Within PBE+D3(BJ), a substitutional P impurity at the S site (next to 3 Zr) in ordered Zr0.5Ti0.5S2 in P-3m1 (substitution level 1/16) is found to have a lattice constant a of 3.495 Å, a lattice constant c of 11.06 Å, a mean distance from the doped site to its 3 nearest neighbours of 2.579 Å and a change in volume per atom of -1.896 %.